r2SCAN meta-GGA gives Ni5P4 (space group P63mc) a bulk modulus of 186 GPa. r2SCAN meta-GGA predicts that K₃In₂Te₄ (space group Pnnm) has a bulk modulus of 16 GPa. DFT (PBEsol) predicts that Fe₂B (space group I4/mcm) has a bulk modulus of 246 GPa. In the lab, Fe2B (I4/mcm) shows a bulk modulus of 164 GPa. r2SCAN meta-GGA gives CsHgBr2Cl (space group P4/mmm) a bulk modulus of 30 GPa. r2SCAN meta-GGA predicts that Ga3SiCN3 (space group Pmn21) has a bulk modulus of 205 GPa. r2SCAN+U predicts that CaZn₁₅V₁₆O₄₈ (space group P1) has a bulk modulus of 157 GPa. r2SCAN+rVV10 predicts that Cs₄VCl₆ (space group R3̄c) has a bulk modulus of 18 GPa. DFT (PBEsol) gives TiV2 (space group I4/mmm) a bulk modulus of 158 GPa. r2SCAN meta-GGA gives K₂Mg₂ZnO₄ (space group C2/c) a bulk modulus of 61 GPa. r2SCAN meta-GGA gives Ta₁₆SiC₈As₇ (space group P6̄m2) a bulk modulus of 234 GPa. r2SCAN meta-GGA gives PrAl22O34 (space group P1) a bulk modulus of 161 GPa. r2SCAN+rVV10 predicts that Mg₄Pt₂GaSi (space group P6̄m2) has a bulk modulus of 106 GPa. r2SCAN meta-GGA predicts that Lu₄GeSe₃ (space group I4/mmm) has a bulk modulus of 85 GPa. r2SCAN meta-GGA predicts that LiBa3Zn4ScSi4TeO20 (space group C2) has a bulk modulus of 96 GPa. r2SCAN meta-GGA gives Hf₄AlC₃ (space group P6₃/mmc) a bulk modulus of 178 GPa. r2SCAN meta-GGA predicts that Ho₂Ir₃Ga₉ (space group Cmcm) has a bulk modulus of 143 GPa. r2SCAN meta-GGA predicts that Ni₇GaAs₂ (space group I4/mmm) has a bulk modulus of 181 GPa. r2SCAN meta-GGA gives LaMg₄Ir (space group P6̄2m) a bulk modulus of 53 GPa. r2SCAN meta-GGA gives KBeAsO4 (space group I-4) a bulk modulus of 66 GPa. r2SCAN meta-GGA gives ThTaC₂ (space group R3̄m) a bulk modulus of 218 GPa. r2SCAN+rVV10 predicts that FeAu₃In₂₀Se₃₂ (space group C2) has a bulk modulus of 32 GPa. r2SCAN meta-GGA predicts that Ti₄Zn₃Al (space group Pmmm) has a bulk modulus of 115 GPa. r2SCAN meta-GGA predicts that Gd2W4O15 (space group P-1) has a bulk modulus of 65 GPa. r2SCAN meta-GGA gives CaRh₆GeAs₃ (space group P6̄m2) a bulk modulus of 186 GPa. r2SCAN meta-GGA predicts that VMoSi₄ (space group P2) has a bulk modulus of 205 GPa. r2SCAN+rVV10 predicts that LaCoSb₂ (space group P4/nmm) has a bulk modulus of 74 GPa. r2SCAN meta-GGA predicts that Y₂AgHg (space group Fm3̄m) has a bulk modulus of 74 GPa. r2SCAN meta-GGA gives NdPt₃Al₂ (space group P6/mmm) a bulk modulus of 165 GPa. r2SCAN meta-GGA predicts that Sc₅Pd₄Si₆ (space group Immm) has a bulk modulus of 132 GPa. r2SCAN meta-GGA gives Y₄TeS₂ (space group Cmcm) a bulk modulus of 78 GPa. r2SCAN meta-GGA predicts that TiNiZn2 (space group F-43m) has a bulk modulus of 148 GPa. r2SCAN meta-GGA predicts that ZrTi₄N₆ (space group C2/m) has a bulk modulus of 237 GPa.